Simulation summary

compound, case, method, remark, result
amorphous SiO2 surface with an OH density of 4.1 nm⁻², "reaction O-H* + HfCl4 → O-HfCl3* + HCl at a full inhibitor layer of butyltrihydroxysilane (bound by Si(nBu)(OH)3 + H* → SiC4H11O2* + H2O; 2.8 per nm²), less one molecule per cell,, supercell area 1.45 nm², p_gas = 10 Pa", transition-state theory on rev-vdW-DF2//r²SCAN+rVV10, not checked against measurements; one patch of a glass that a learned potential made; the slab has a lower form; with estimated vibrations, "Ea,des of the gaseous product at 250 °C (Arrhenius) 0.30 eV; log10 of the rate coefficient for desorption of the gaseous product in s⁻¹ at 250 °C 12.7"
gas-phase EI fragmentation pathway MoOFCl + e⁻ → MoFCl + O⁺ + 2e⁻, -, B2GP-PLYP-D3(BJ)//ωB97X-D3(BJ), not checked against measurements, thermodynamic threshold (T = 0 K) 20.58 eV